{"compound": "a C vacancy near the interface of SiO2 on 4H-SiC(11-20)", "system": "0.8 Å into the 4H-SiC from interface 2, at a site bonded to 1 O + 3 Si", "method": "HISS", "remark": "one site in one model; one charge is only metastable; the defect moves or rebonds away from this site; includes a wider rearrangement of the stack; the same calculation in HSE06 missed its lab check", "ε(0/-2) − E_VBM, 4H-SiC [eV]": 4.26}